NiCo (P-3m1)
functional: r2SCAN
plasma frequency: 6.92 eV
square root of the mean-square Fermi velocity: 5.21 ×10⁵ m/s
electrical resistivity times electron MFP: 6.79 ×10⁻¹⁶ Ω m²
lowest Drude plasma frequency: 6.38 eV
highest plasma frequency ωp in any direction: 7.17 eV
ρλ product along the best axis: 5.77 ×10⁻¹⁶ Ω m²

Rh2NiFe (P4/mmm)
functional: r2SCAN
plasma frequency: 6.06 eV
square root of the mean-square Fermi velocity: 4.34 ×10⁵ m/s
electrical resistivity times electron MFP: 6.90 ×10⁻¹⁶ Ω m²
lowest Drude plasma frequency: 5.71 eV
highest plasma frequency ωp in any direction: 6.23 eV
ρλ product along the best axis: 6.55 ×10⁻¹⁶ Ω m²

Mg12Au2Ga5 (C2/m)
functional: r2SCAN
plasma frequency: 4.11 eV
square root of the mean-square Fermi velocity: 6.35 ×10⁵ m/s
electrical resistivity times electron MFP: 19.9 ×10⁻¹⁶ Ω m²
lowest Drude plasma frequency: 3.39 eV
highest plasma frequency ωp in any direction: 4.80 eV
ρλ product along the best axis: 15.0 ×10⁻¹⁶ Ω m²

SnIrTa6 (Pm-3)
functional: r2SCAN
plasma frequency: 3.23 eV
square root of the mean-square Fermi velocity: 2.81 ×10⁵ m/s
electrical resistivity times electron MFP: 14.8 ×10⁻¹⁶ Ω m²

SnMg2N (R-3m)
functional: r2SCAN
plasma frequency: 5.94 eV
square root of the mean-square Fermi velocity: 9.43 ×10⁵ m/s
electrical resistivity times electron MFP: 15.6 ×10⁻¹⁶ Ω m²
lowest Drude plasma frequency: 2.41 eV
highest plasma frequency ωp in any direction: 7.07 eV
ρλ product along the best axis: 11.8 ×10⁻¹⁶ Ω m²

NiLaC (P-1)
functional: r2SCAN
plasma frequency: 3.44 eV
square root of the mean-square Fermi velocity: 3.81 ×10⁵ m/s
electrical resistivity times electron MFP: 17.1 ×10⁻¹⁶ Ω m²
lowest Drude plasma frequency: 2.93 eV
highest plasma frequency ωp in any direction: 3.93 eV
ρλ product along the best axis: 13.9 ×10⁻¹⁶ Ω m²

Zn9Zr2Ca (R-3m)
functional: r2SCAN
plasma frequency: 4.06 eV
square root of the mean-square Fermi velocity: 5.04 ×10⁵ m/s
electrical resistivity times electron MFP: 16.0 ×10⁻¹⁶ Ω m²
lowest Drude plasma frequency: 3.97 eV
highest plasma frequency ωp in any direction: 4.11 eV
ρλ product along the best axis: 15.7 ×10⁻¹⁶ Ω m²

Zn2Ru2YC (P4/mmm)
functional: r2SCAN
plasma frequency: 4.24 eV
square root of the mean-square Fermi velocity: 5.20 ×10⁵ m/s
electrical resistivity times electron MFP: 14.9 ×10⁻¹⁶ Ω m²
lowest Drude plasma frequency: 3.77 eV
highest plasma frequency ωp in any direction: 4.45 eV
ρλ product along the best axis: 13.2 ×10⁻¹⁶ Ω m²